* orthorhombic PtPd$_{5}$GeSi$_{2}$ (Amm2, No. 38): GGA-PBEsol volume 14.3 A^3/atom
* cubic ZrNiCuAl (F$\bar{4}$3m, No. 216), point defect Ag$_\text{Cu}$, 1 out of 8: GGA-PBEsol D(E) averaged from about 0.4 eV below to about 0.4 eV above E$_{F}$ 0.473 states/eV per atom
* hexagonal IrRhZn$_{4}$Si$_{2}$ (P$\bar{6}$m2, No. 187), (11$\bar{2}$0)-oriented surface, 4.0 Å thick film: r²SCAN surface formation energy 1.61 J/m2
* tetragonal ScNi$_{2}$Ag (P4/mmm, No. 123): SevenNet-l3i5 (machine-learned potential) G$_{H}$ 45.83 GPa, E$_{VRH}$ 123.1 GPa, C11 173.4 GPa, C12 103.3 GPa, C13 111.4 GPa, C33 180.7 GPa
* Po (R-3m), neutral Ar interstitial, 32-atom cell: GGA-PBEsol largest displacement of a host atom 0.339 Å
* rhombohedral Ba$_{4}$Ag$_{2}$Ga (R$\bar{3}$m, No. 166), point defect Pt$_\text{Ag}$, 1 out of 8: r²SCAN+SOC (remark: doubtful: it includes the strain energy of another functional's geometry) substitutional energy -1.07 eV
* RbCaCO3F (P-6m2), (11-20) surface, 7.7 Å film: r²SCAN+D3(BJ)-ATM VBM depth below vacuum 5.77 eV
* monoclinic CaLa$_{2}$Ru (C2/m, No. 12), point defect H$_\text{i}$ (q = 0), 24 atoms/cell: SCAN+rVV10 D(E) averaged from about 0.4 eV below to about 0.4 eV above E$_{F}$ 0.739 states/eV per atom
* hexagonal IrAl$_{3}$ (P6$_{3}$/mmc, No. 194), point defect Li$_\text{Ir}$, 25% Li-doped: LDA D(E) averaged from about 0.4 eV below to about 0.4 eV above E$_{F}$ 0.300 states/eV per atom
* monoclinic HfS$_{3}$ (hafnium trisulfide) (P2$_{1}$/m, No. 11), point defect Ti$_\text{Hf}$, 1 out of 8: rVV10 substitutional energy 0.90 eV
* monoclinic Cs$_{2}$Rb$_{2}$AgAuP$_{2}$ (C2, No. 5): r²SCAN v$_{t}$ (polycrystal) 1.241 km s⁻¹, θ$_{D}$^el 128.9 K
* tetragonal BaPdTe (I4$_{1}$md, No. 109), (110)-oriented surface, 11.4 Å thick film: BEEF-vdW (remark: doubtful: it includes the strain energy of another functional's geometry) surface formation energy 0.51 J/m2